| Formula | System | Theory | Remark | Result |
|---|---|---|---|---|
| Te_Si at the C54-TiSi2(010)/Si(001) interface | 1.35×10¹⁴ per cm² | HSE06 | a nearly equal site gives another shift; an idealized interface; the same calculation in r2SCAN failed its lab check | electron barrier height 0.36 eV; Schottky barrier height for holes 0.79 eV |
| Fm-3m LaSb(100) on P42/mnm MnF2(110) | - | r²SCAN+rVV10 with HSE06 band edges | this method failed a lab check: a barrier's change between two metals on one substrate | n-type SBH 1.86 eV; p-type SBH 2.96 eV |
| cobalt disilicide/silicon(110) metal-semiconductor junction, with interfacial Al | - | r²SCAN with HSE06 band edges | this method failed its lab check | n-type SBH 0.52 eV; p-type SBH 0.60 eV |
| niobium arsenide (001) [I41md]/magnesium aluminate (100) [Fd-3m] | - | r²SCAN+rVV10 with HSE06 band edges | this method failed a lab check: a barrier's change between two metals on one substrate | n-type SBH 2.33 eV; p-type SBH 4.94 eV |